First-principles data

[RPBE on rescaled rev-vdW-DF2 geometries] substitutional Zn at a lattice site 4.5 Å below the stepped Rh(211) surface (remark: the same calculation in rev-vdW-DF2 missed its lab check on pure metals): substitutional formation energy E_form (Zn supplied by solid zinc, Rh removed to solid rhodium) = -0.35 eV
[LC-ωPBE-D3(BJ)/SMD//B3LYP-D4] aqueous cleavage of the Ge-O bond of Ge(OH)3-OSiH3 (a cluster model of SiGe's oxide) by acetic acid, associative attack at 1 molar etchant, with 3 more water molecules included explicitly (remark: this method missed its lab check; in ωB97M-V/SMD it lies below a neighboring minimum, so is no barrier from that side): free energy of TS1 (Ge–O formation with H transfer) relative to the isolated reactants at 25 °C = 38.7 kJ/mol
[ωB97M-V/SMD//B3LYP-D4 with 12 explicit outer waters] protolytic equilibrium [Sb(OH)5(H2O)] ⇌ [Sb(OH)6]⁻ + H⁺ in aqueous medium (remark: this method missed its lab check; the method's mean absolute error on like measurements is 1.6 log units): −log K_a at 25 °C = 3.5, Δ_rG° at 25 °C = 19.9 kJ/mol
[r²SCAN with semicore states] amorphous In-Zn oxide (In:Zn = 1:5), In atom (bonded to 6 O at 2.16 to 2.52 Å), defect-free, quenched sample 1 (remark: such values missed their lab check, which had only other elements; a learned potential made the glass): ¹¹⁵In quadrupolar coupling constant C_Q = 237 MHz
[r²SCAN-D4/SMD//B3LYP-D4 with 12 explicit outer waters] reaction [TiO(H2O)5]²⁺ + C6H6O2 ⇌ [Ti(C6H5O2)(OH)(H2O)4]²⁺ + H2O in aqueous solution, ligand, in any protonation state: catecholate (remark: not checked against measurements, and ωB97M-V/SMD's mean absolute error on binding constants is 1.8 log units): base-10 logarithm of the equilibrium constant at 25 °C = -0.7
[r²SCAN+rVV10 on rescaled rev-vdW-DF2 geometries] Si in place of one Ru atom 4.3 Å below the Al-terminated RuAl(100) surface (remark: the same calculation in rev-vdW-DF2 missed its lab check on pure metals): substitutional formation energy E_form (Si supplied by solid silicon, Ru removed to solid ruthenium) = 0.62 eV
[r2SCAN meta-GGA] amorphous In-Ga-Zn-O (In:Ga:Zn = 1:3:6), Zn atom (neighbours O at 1.88, 1.92 and 2.03 Å; H at 1.72 Å; nearest metal Zn at 2.69 Å; 1.72 Å from the defect) at an O vacancy holding two H (charge +1; as two H on metals; the missing O was bonded to 4 Zn; nearest metals Zn at 1.8 Å, Zn at 2.1 Å, Zn at 2.5 Å, Zn at 2.8 Å and Ga at 3.4 Å) (remark: a learned potential made the glass; the structure isn't a minimum in HSE06; this form is never the stable one in HSE06): s-like net spin within the atom's PAW radius = -0.005 electrons, p-projected spin density integrated over the atomic PAW sphere = 0.005 electrons, d-orbital spin population in the atom's PAW sphere = 0.031 electrons
[r2SCAN meta-GGA] the CsCl-type NiAl(110) / 3.4 F atoms per nm² / CsCl-type NiAl(110) junction, listed from the bottom up, close-packed rows parallel (remark: an idealized interface): mean Bader charge of the interlayer's F atoms = -1.03 e, minimum F–Al separation = 1.88 Å, minimum F–Ni separation = 3.10 Å
[LAK on r²SCAN geometries] a-InGaO (In:Ga = 3:1), Ga atom (bonded to 5 O at 1.85 to 2.07 Å), non-defective cell, melt-quench realization 1 (remark: such values missed their lab check; a learned potential made the glass): gallium-71 quadrupolar coupling C_Q = -16.5 MHz
[rev-vdW-DF2//r²SCAN+rVV10] atomic Cl adsorbed on fluorinated rutile TiO2(110), with 5.2 terminal F and 5.2 bridging F per nm², coverage of 0.87 nm⁻² (remark: not checked against measurements; a self-trapped state could be lower; the gap nearly closes, so it's sensitive to the cell and method; depends on the slab's thickness; the surface is metastable, as it has a lower form; a bond of the surface opens): adsorption energy (negative if bound) = -0.80 eV, energy of adsorption from half an isolated Cl2 molecule = 0.62 eV
[HSE06 on r²SCAN+rVV10 geometries] slab model of the monoclinic ZrO2 (-101) surface (P21/c, free-standing, 8 cation layers), under -3% biaxial strain, clean surfaces (remark: not checked against measurements; the k-mesh can miss a band edge): bulk-referenced electron affinity (average of the two surfaces) = 2.18 eV
[ωB97X-D3(BJ)] the reactant complex of the gas-phase insertion AlH(CH3)2 + SiF2 → AlH(SiF2CH3)(CH3), singlet: interatomic distance R(Al-C) for the bond cleaved during the reaction = 1.94 Å, Al–C Mayer BO (bond cleaved in the reaction) = 1.11, Al–Si separation for the bond created by the reaction = 2.75 Å, Mayer bond order (MBO) of the Al–Si bond created during the reaction = 0.23, Si–C separation for the bond created by the reaction = 3.95 Å, Mayer bond order (MBO) of the Si–C bond created during the reaction = 0.00
[r²SCAN+rVV10] amorphous SiOₓ with x = 1.75 (remark: the glass is a bond-switching model): mass-to-volume ratio = 2.28 g/cm³
[DD-PBE0] single Cl-for-O substitution in an amorphous oxide with cation composition In:Ga:Zn = 5:1:3, parent site O, CN = 3: Zn 1.99 Å, In 2.05 Å, In 2.09 Å, Fermi level: CBM, references: ½Cl2, ½O2 (remark: a learned potential made the glass; not checked against measurements; one site in one model): formation energy of the defect in the +1 charge state = 1.29 eV
[scalar-relativistic r²SCAN] Al + Ar system (two neutral atoms in free space), Al → Ar (at rest), vs. E_lab, classical scattering on the repulsive part of V(r), lowest state found (remark: not checked against measurements): nuclear stopping cross section per target atom at a projectile energy of 168 eV = 265 eV Å², nuclear stopping cross section per target atom at a projectile energy of 503 eV = 404 eV Å², nuclear stopping cross section per target atom at a projectile energy of 1675 eV = 594 eV Å², nuclear stopping cross section per target atom at a projectile energy of 5026 eV = 738 eV Å²
[ωB97M-V//ωB97X-D3(BJ)] the gas-phase dissociative electron attachment e⁻ + CuCp(NCMe) → Cu(NCMe) + Cp⁻, NCMe: acetonitrile (remark: not checked against measurements): reaction threshold energy from thermochemistry at 0 K = 1.63 eV
[transition-state theory on r²SCAN+rVV10] bare W(110), MoO2Cl2 adsorbed on a full inhibitor layer of bis(dimethylamino)dimethylsilane (bound by SiMe2(NMe2)2 → SiC4H12N* + C2H6N*; 1.3 per nm²), 1.48 nm² cell (remark: not checked against measurements; with estimated vibrations): activation energy of non-dissociative desorption at 400 °C (Arrhenius) = 3.43 eV, log10 of the pre-exponential factor for molecular desorption in s⁻¹ at 400 °C = 18.0, base-10 logarithm of the rate constant for desorption of the intact molecule in s⁻¹ at 250 °C = -15.1, base-10 logarithm of the rate constant for desorption of the intact molecule in s⁻¹ at 400 °C = -7.7, base-10 logarithm of the rate constant for desorption of the intact molecule in s⁻¹ at 550 °C = -3.0
[r2SCAN meta-GGA] copper in Fm-3m, Mo_Cu + B_i defect complex, supercell with 108 lattice sites: d(Mo–B) in the lowest-energy structure found = 2.01 Å
[r2SCAN meta-GGA] a-InGaO (In:Ga = 1:5), O atom (bonded to 3 Ga; 3.14 Å from the defect) at an O vacancy (charge +2; the missing O was bonded to 1 In and 3 Ga; nearest metals In at 2.0 Å, Ga at 2.2 Å, Ga at 2.4 Å, Ga at 2.8 Å and Ga at 3.3 Å) (remark: such values missed their lab check; a learned potential made the glass; includes a lasting rearrangement of the glass): nuclear quadrupole coupling constant C_Q of ¹⁷O = 6.79 MHz, electric field gradient asymmetry parameter = 0.50
[HSE06 hybrid DFT] wurtzite ZnO in P63mc, vanadium (V, which isn't a vacancy) on Zn's site, with the pure elements as reservoirs (remark: a hybrid suits this metal reservoir poorly; not checked against measurements): E_form (E_F at midgap) = -3.34 eV, stable charge state q at midgap E_F = 2 e, energy of formation for net charge +3 with the electron chemical potential at the VBM = -6.57 eV, energy of formation for net charge +2 with the electron chemical potential at the VBM = -5.88 eV, energy of formation for net charge +1 with the electron chemical potential at the VBM = -4.49 eV
[ωB97M-V//ωB97X-D3(BJ)] gas-phase reaction Hf(CH3O)3Cp + SiH3NHSiH3 → Hf(N(SiH3)2)(CH3O)3 + CpH, second reactant: a molecular model of an imide bridge; surface modeled: silicon nitride (remark: not checked against measurements): reaction enthalpy ΔH_r (298 K) = 49.3 kJ/mol, Gibbs free energy of reaction at 100 °C and 1 bar = 48.3 kJ/mol, Gibbs free energy of reaction at 200 °C and 1 bar = 48.6 kJ/mol, Gibbs free energy of reaction at 300 °C and 1 bar = 49.0 kJ/mol, Gibbs free energy of reaction at 400 °C and 1 bar = 49.5 kJ/mol
[ωB97M-V//ωB97X-D3(BJ)] gas-phase reaction e + OsBr2 → OsBr + Br⁺ + 2e (remark: not checked against measurements; includes a large, rough spin-orbit shift): reaction threshold energy from thermochemistry at 0 K = 15.27 eV
[r²SCAN+rVV10] a-Al2O3 with a surface OH coverage of 7.2 per nm², bis(tert-butylimido)bis(dimethylamido)molybdenum adsorbed on a full inhibitor layer of (dimethylamino)trimethylsilane (bound by SiMe3(NMe2) + H* → SiC3H9* + C2H7N; 2.7 per nm²), 1.11 nm² supercell (remark: crowded by its periodic images; one patch of a glass that a learned potential made; the slab has a lower form): min. d(H···H) between adsorbate and surface = 1.92 Å, vertical position of the precursor's Mo atom relative to the topmost non-hydrogen atom of the unperturbed layer, positive above = 1.9 Å, net molecular charge in the adsorbed state (Bader partitioning) = 0.00 e
[HSE06 on r²SCAN geometries] a-InGaZnO4 (low density, 5.24 g/cc), H atom (neighbours Ga at 1.64 Å (which has 3 O), Ga at 1.90 Å (3 O); nearest O at 2.71 and 2.73 Å) at an O vacancy holding two H (charge +2; as one H on metal and a hydroxyl; the missing O was bonded to 2 Ga and 1 Zn; nearest metals Ga at 1.7 Å, Ga at 1.9 Å, In at 4.0 Å, Ga at 4.0 Å and Zn at 4.2 Å) (remark: such values missed their lab check, which had only other elements; a learned potential made the glass): C_Q(²H) = 0.081 MHz, electric field gradient asymmetry parameter = 0.15